{"compound": "CrPdO₄", "space_group": "I4₁md, tetragonal", "system": "(110) slab, 4.5 Å thin film", "method": "DFT-PBEsol", "specific surface energy [J m⁻²]": 0.3}
{"compound": "CsO₃Cl", "space_group": "R3m, rhombohedral", "system": "(112̄0) slab, 12.7 Å thin film", "method": "DFT-PBEsol", "specific surface energy [J m⁻²]": 0.1}
{"compound": "SnInI₃", "space_group": "C2/m, monoclinic", "system": "(110) slab, 8.6 Å thin film", "method": "DFT-HSE06", "specific surface energy [J m⁻²]": 0.1}
{"compound": "RhTi₇", "space_group": "Immm, orthorhombic", "system": "(100) slab, 4.6 Å thin film", "method": "PET-OMAD-S (machine-learned potential)", "specific surface energy [J m⁻²]": 2.0}
{"compound": "Sc2MnGe2", "space_group": "P4/mbm", "system": "(100) surface, 6.5 Å film", "method": "DFT-r2SCAN", "remark": "not the ground state", "specific surface energy [J m⁻²]": 1.6}
{"compound": "ScPdGa", "space_group": "Pnma", "system": "(001) surface, 3.7 Å film", "method": "SOGGA", "remark": "doubtful: it includes the strain energy of another functional's geometry", "specific surface energy [J m⁻²]": 2.0}
{"compound": "CuNi₂Co", "space_group": "I4/mmm, tetragonal", "system": "(100) slab, 5.2 Å thin film", "method": "EAM (force field)", "specific surface energy [J m⁻²]": 1.8}
{"compound": "Rh₃Ir", "space_group": "Pmmm, orthorhombic", "system": "(110) slab, 6.6 Å thin film", "method": "DFT-r2SCAN", "specific surface energy [J m⁻²]": 2.3}
{"compound": "MnAgSe₂", "space_group": "P3̄m1, trigonal", "system": "(112̄0) slab, 7.5 Å thin film", "method": "r²SCAN+rVV10", "specific surface energy [J m⁻²]": 0.7}
{"compound": "ordered Ba₀.₂Sr₀.₈O", "space_group": "C2/m, monoclinic", "system": "(010) slab, 7.3 Å thin film", "method": "r²SCAN+D4", "specific surface energy [J m⁻²]": 1.2}
{"compound": "IrFeCaP₂", "space_group": "I4̄m2, tetragonal", "system": "(100) slab, 3.9 Å thin film", "method": "DFT-HSE06", "remark": "doubtful: it includes the strain energy of another functional's geometry", "specific surface energy [J m⁻²]": 0.9}
{"compound": "Al₂GaCuRh₂Hf₃", "space_group": "Amm2, orthorhombic", "system": "(010) slab, 6.2 Å thin film", "method": "HISS", "remark": "doubtful: it includes the strain energy of another functional's geometry", "specific surface energy [J m⁻²]": 2.4}
{"compound": "RaPo", "space_group": "Fm3̄m, cubic", "system": "(001) slab, 14.6 Å thin film", "method": "HSE12", "remark": "doubtful: it includes the strain energy of another functional's geometry", "specific surface energy [J m⁻²]": 0.2}
{"compound": "TlCs₂Cl₅", "space_group": "I4mm, tetragonal", "system": "(100) slab, 11.6 Å thin film", "method": "SOGGA", "remark": "doubtful: it includes the strain energy of another functional's geometry", "specific surface energy [J m⁻²]": 0.1}
{"compound": "ScIrGa", "space_group": "P-62m", "system": "(10-10) surface, 6.1 Å film", "method": "DFT-r2SCAN", "specific surface energy [J m⁻²]": 1.7}
{"compound": "TlSbF₆ (thallium(I) hexafluoroantimonate)", "space_group": "C2/m, monoclinic", "system": "(100) slab, 7.6 Å thin film", "method": "DFT-HSE06", "remark": "doubtful: it includes the strain energy of another functional's geometry", "specific surface energy [J m⁻²]": 0.0}
{"compound": "BiBaS₂F", "space_group": "P4/nmm, tetragonal", "system": "(101) slab, 11.8 Å thin film", "method": "PET-MAD-S 1.6+D3(BJ) (machine-learned potential)", "specific surface energy [J m⁻²]": 0.7}
{"compound": "ZrMoN", "space_group": "P4/nmm", "system": "(100) surface, 11.2 Å film", "method": "DFT-PBEsol", "specific surface energy [J m⁻²]": 3.1}
{"compound": "BiNa₂Rb", "space_group": "Pmmn, orthorhombic", "system": "(010) slab, 10.8 Å thin film", "method": "DFT-PBEsol", "specific surface energy [J m⁻²]": 0.3}
{"compound": "Ni₇Rh₃", "space_group": "C2/m, monoclinic", "system": "(100) slab, 12.7 Å thin film", "method": "DFT-PBEsol", "specific surface energy [J m⁻²]": 2.7}
{"compound": "NbVRu2", "space_group": "P4/mmm", "system": "(110) surface, 8.2 Å film", "method": "DFT-HSE06", "remark": "doubtful: it includes the strain energy of another functional's geometry", "specific surface energy [J m⁻²]": 3.0}
{"compound": "tetragonal triuranium silicide", "system": "(101) slab, 9.7 Å thin film", "method": "DFT-HSE06", "remark": "doubtful: it includes the strain energy of another functional's geometry", "specific surface energy [J m⁻²]": 1.8}
{"compound": "NiCo₂Y₃", "space_group": "P4/mmm, tetragonal", "system": "(110) slab, 9.4 Å thin film", "method": "DFT-r2SCAN", "specific surface energy [J m⁻²]": 1.4}
{"compound": "ZnSb₂", "space_group": "P2₁/c, monoclinic", "system": "(001) slab, 8.6 Å thin film", "method": "DFT-HSE06", "specific surface energy [J m⁻²]": 0.4}